According to LAK, GaAlInN3 (space group Cc) has a median optical transition energy of 7.992 eV.

At the hybrid DFT (HSE06) level, a neutral H interstitial in Ca3Mg7Zn2 (space group C2/m) (36-atom cell) (remark: doubtful: the cell, or its vacuum, may be too small for this result) shows a N(E) within ~0.4 eV of EF of 0.463 states/eV per atom.

According to rVV10, Pt2VSe6 (space group P-31m) has a N(E) within ~0.4 eV of EF of 0.537 states/eV per atom, a spin polarisation near the Fermi level of 60.44 % and a maximum atom-resolved spin moment of 1.450 μ_B.

According to r2SCAN+rVV10, a tin-on-germanium substitution (next to 3 S) in Ge5SSe3Te (space group R3m) (site fraction 1/20) has a substitution energy E_sub of -0.53 eV.

According to vdW-DF3-opt2, the (10-10) surface of Zr2RuGa3 (space group P63/mmc) (13.5 Å film) has a N(E) within ~0.2 eV of EF of 0.857 states/eV per atom.

According to DFT (r2SCAN), strontium polonide (SrPo) (space group Fm-3m) has an ε(0) of 11.3.

According to DFT-PBEsol, Sn4Au3 (space group C2/m) has a bulk modulus K of 84 GPa.

According to DFT (r2SCAN), a neutral native nickel interstitial in NiHf6Se2 (space group P31m) (27-atom simulation cell, with respect to the elemental phases) has a formation enthalpy of 1.37 eV.

According to DFT-PBEsol, Cr3N2 (space group R-3c) has a cell length a of 4.654 Å and a c-axis lattice parameter of 14.11 Å.

At the DFT-PBEsol level, Hf substituting for Ti (next to 4 Co, 1 Ir and 9 Ti) in Ti4IrCo (space group P4/mmm) (1 in 16) shows a substitution energy E_sub of 0.26 eV.

At the r2SCAN-L level, neutral lithium at an interstitial site in cadmium selenide (CdSe) (space group R3m) (24-atom supercell, Se-rich conditions) (remark: doubtful: it includes the strain energy of another functional's geometry) shows a formation enthalpy of 0.00 eV.

According to HSE03, Mo4TiS8Se2 (space group Cm) has a N(E) within ~0.4 eV of EF of 0.234 states/eV per atom.